DFT results

[GGA-PBEsol] zinc monoxide (ZnO), Br dopant on an O site, in the q = +1 charge state: minimum principal value of the onsite force-constant tensor Φii of the bromine atom = 7.8 eV/Å², intermediate principal on-site spring constant k_mid of bromine = 7.9 eV/Å², on-site force constant of Br along the stiffest direction = 7.9 eV/Å²